the gas-phase protolysis Ti(N(CH3)2)4 + CH3CH(CH3)OH → Ti(CH3CH(CH3)O)(N(CH3)2)3 + HN(CH3)2 by ωB97X-D3(BJ) -> length of the newly formed Ti–O bond in the first product 1.81 Å, Mayer bond order of the new Ti-O bond in the first product 0.90, Hirshfeld atomic charge of titanium in product 1 0.53 e, newly formed H–N bond distance in product 2 1.01 Å, H–N Mayer bond order in the second product (new bond) 0.98
homogeneous gas-phase protolytic reaction between Ti(CH$_{3}$O)Br$_{3}$ and CH$_{3}$OH producing Ti(CH$_{3}$O)$_{2}$Br$_{2}$ and HBr by ωB97X-D3(BJ) -> length of the newly formed Ti–O bond in the first product 1.74 Å, Mayer bond order of the new Ti-O bond in the first product 1.12, Hirshfeld atomic charge of titanium in product 1 0.49 e, newly formed H–Br bond distance in product 2 1.42 Å, H–Br Mayer bond order in the second product (new bond) 0.99
the gas-phase protolysis Ti(OH)3I + H2O → Ti(OH)4 + HI by ωB97X-D3(BJ) -> length of the newly formed Ti–O bond in the first product 1.80 Å, Mayer bond order of the new Ti-O bond in the first product 1.05, Hirshfeld atomic charge of titanium in product 1 0.70 e, newly formed H–I bond distance in product 2 1.61 Å, H–I Mayer bond order in the second product (new bond) 0.99